Compound & Space group & Functional & Incompressibility [GPa] \\
\hline
CoIr3 & Pm-3m, #221 & PET-OMat-S (machine-learned potential) & 271 \\